Computed values

1. Lu<sub>2</sub>Ge<sub>3</sub>O<sub>9</sub> [P2<sub>1</sub>3, No. 198], compare: mixture: LDA volume in the local-density approximation 14.66 Å³ per atom, energy of formation ΔE<sub>f</sub> (DFT-LDA) -2.621 eV atom⁻¹